First-principles data

| Crystal | Symmetry | System | Functional | Remark | Result |
|---|---|---|---|---|---|
| CaLi2SSiTe3 | Cm, #8 | - | mBEEF | doubtful: it relaxed to a cell whose proportions differ from the given one's by over 8% | heat of formation -1.06 eV/atom |
| BrNTi | R-3m, #166 | on the lattice of ZrNBr | GW (G₀W₀@r²SCAN) | - | calculated E_gap 2.12 eV |
| Al2NP | Cm, #8 | -3% uniaxial strain along [100] | DFT-r2SCAN | - | volume 14.4 Å³/atom |
| C2FeN2S2 | C2/m, #12 | -0.75% uniaxial strain along [100] | r²SCAN+rVV10 | not the ground state | total magnetic moment per atom 0.57 μ_B/atom |